| crystal | space group | functional | remark | magnetic moment [μB per atom] |
|---|---|---|---|---|
| TcSi15C16 | I-43m | r²SCAN | the magnetic order is undecided | 0.03 |
| K2Ag4Se3 | C2/m | r²SCAN | - | 0.00 |
| Ce2WC2 | P42/mnm | r²SCAN | the magnetic order is undecided | 0.00 |
| W4Mo | R-3m | r²SCAN | - | 0.00 |
| KTeF5 | Pbcm | r²SCAN | - | 0.00 |
| double perovskite Ca2ScSbO6 | - | r2SCAN+rVV10 | - | 0.00 |
| ordered Mg0.5Cd0.5TiO3 | R3 | r²SCAN | - | 0.00 |
| MgGaAlO4 | P4122 | HSE | - | 0.00 |
| Ba8AgZn7(CO3)8F16 | P-6 | r²SCAN | the magnetic order is undecided | 0.02 |
| BaFeIrAs2 | I-4m2 | r²SCAN | - | 0.00 |
| Hf7TiO16 | P1 | r²SCAN | - | 0.00 |
| In24RhAs7Se24 | Cm | r2SCAN+rVV10 | - | 0.00 |
| SrPd2In | P63/mmc | r2SCAN+rVV10 | - | 0.00 |
| HgThN | P21/m | r²SCAN | - | 0.00 |
| Cs2TeOF4 | Cmcm | r2SCAN+rVV10 | - | 0.00 |
| CuCrP2S6 | P21/c | r2SCAN+rVV10 | the magnetic order is undecided | 0.00 |
| Y5Cu2Bi | I4/mcm | r²SCAN | - | 0.00 |
| La7InAl7SbO24 | P1 | r2SCANh | - | 0.00 |
| BaCu2Te2 | Pnma | r2SCAN+rVV10 | - | 0.00 |
| La3Co2Sn7 | Cmmm | GGA-PBEsol | - | 0.00 |
| Y4Ga2O | I4/mmm | r2SCAN+rVV10 | - | 0.00 |
| LiGaSe2 | Pna21 | r²SCAN | - | 0.00 |
| Rb2SiAs2 | Ibam | r2SCAN+rVV10 | - | 0.00 |
| chalcopyrite AgAlS2 | - | r²SCAN | - | 0.00 |
| La3SnO | Pm-3m | r2SCAN+rVV10 | - | 0.00 |
| InSiSe3 | P-31m | vdW-DF3-opt2 | - | 0.00 |
| Ag2InAlSe4 | I-4 | HSE06+D3 | - | 0.00 |
| Sb2Te2S | R-3m | optB86b-vdW | - | 0.00 |
| ZnZrNb2O8 | P2 | r²SCAN | - | 0.00 |
| Sc2Ni6Si | C2/m | r²SCAN | - | 0.00 |
| Ba2Cu3 | Cmcm | r²SCAN | - | 0.00 |
| Ca5Sb3 | P63/mcm | r2SCAN+rVV10 | the magnetic order is undecided | 0.12 |